Calculated properties

PBEsol ΔSCF on r²SCAN+rVV10 geometries run on Ir(111) with a quarter monolayer of O adsorbed at fcc hollows in a (2×2) pattern, surface Ir atom (bonded to H and 9 Ir, and to Si of the adsorbate; 1.1 Å below the adsorbate-free surface's top heavy atom; one of 4 alike) beside reacted Si2H6 (split into HOSi (with O from the slab, on Ir), 4 × H (on Ir) and SiH (on Ir and O)), areal coverage of 0.98 per square nanometer (remark: its lab check passed, but had no case like this; other products may be lower) finished: core-level Ir 4f7/2 binding energy (from the Fermi level, calibrated to one measured line) = 60.68 eV, core-level Ir 4f7/2 binding-energy shift (relative to the substrate's own line) = -0.13 eV